Calculated properties

* Ti_Co at the Σ9 (221)[1-10] STGB in fluorite-structured CoSi2, most stable site, one solute atom per 1.27 nm²: DFT-r2SCAN shortest Ti–Si interatomic distance involving the solute 2.52 Å, shortest Ti–Co interatomic distance involving the solute 2.68 Å, net atomic charge of the Ti solute (Bader) 1.34 e, V_Vor(Ti solute) 13.1 Å3